Simulation summary

Al2Ca2Se5 (space group #164) / evGW@r2SCAN / calculated electronic band gap: 2.75 eV
LaO3Y (space group #148) / HSE06 hybrid DFT / calculated electronic band gap: 5.46 eV
CaPbSr2Te4 (space group #10), +1.5% uniaxial strain along [001], other dimensions held / HSE06 hybrid DFT / calculated electronic band gap: 2.76 eV
Cs2AuAs (space group Cmcm) / HSE06 hybrid DFT / calculated electronic band gap: 1.46 eV
InPdSc (space group #63) / HSE06 hybrid DFT / calculated electronic band gap: 0.00 eV
AlAs5In5Sb (space group #1) / HSE06 hybrid DFT / calculated electronic band gap: 0.56 eV
CoF6Sr (space group #166), +1.5% uniaxial strain along [1-100] / HSE06 hybrid DFT (remark: doubtful: a missing or small moment may come from starting with too little spin, or none) / calculated electronic band gap: 3.08 eV
Al4InPSb4 (space group #160) / HSE06 hybrid DFT / calculated electronic band gap: 0.34 eV
CdSe4TeZn4 (space group #160), +1.6% biaxial strain in the (11-20) plane / HSE06 hybrid DFT / calculated electronic band gap: 0.47 eV
CdSb2 (space group Pna21) / DFT (PBEsol) / calculated electronic band gap: 0.62 eV
Mg2Au4SeS7 (space group P1) / PBEsol0 / calculated electronic band gap: 2.05 eV
AsCa2Cu2Sb (space group #187), +1.2% biaxial strain in the (10-10) plane / MS-PBEl / calculated electronic band gap: 0.00 eV
AlCoMn2 (space group #216), +1% uniaxial strain along [001] / r2SCAN meta-GGA / calculated electronic band gap: 0.00 eV
MgGaAlSeSTe2 (space group P1) / GW (G0W0 from r2SCAN) / calculated electronic band gap: 3.18 eV
AlPd (space group #198), -1% biaxial strain in the (001) plane / r2SCAN meta-GGA / calculated electronic band gap: 0.00 eV
Pt2S4Te2Zr (space group #156) / optB88-vdW / calculated electronic band gap: 0.00 eV
B4P3Sb (space group P3m1) / HSE06 hybrid DFT / calculated electronic band gap: 0.70 eV
orthorhombic Br3CsPb, -1.6% uniaxial strain along [010] / DFT (PBEsol) / calculated electronic band gap: 2.83 eV
F6NO2P (space group #65), at 0.5 GPa / TASK / calculated electronic band gap: 3.85 eV
CdMg2Te4Zn (space group #25) / B1WC / calculated electronic band gap: 2.32 eV
CsRbCaH4 (space group I4mm) / HSE06 hybrid DFT / calculated electronic band gap: 4.18 eV
zinc blende TeZn, +3% shear strain between [110] and [001] / evGW0@r2SCAN / calculated electronic band gap: 2.44 eV; vs measured: unstrained TeZn (zincblende, F-43m): band gap 2.3 eV
CuAl3P2Se2 (space group P-4m2) / HSE06 hybrid DFT / calculated electronic band gap: 1.92 eV
HfS6Sn2 (space group #164), on the lattice of HfSn2Se6 / vdW-DF-cx / calculated electronic band gap: 1.16 eV